- hexagonal Co<sub>3</sub>GaSn<sub>2</sub> (space group #191): r2SCAN meta-GGA energy of the FM state above the lowest magnetic order (collinear or noncollinear) 28 meV per magnetic atom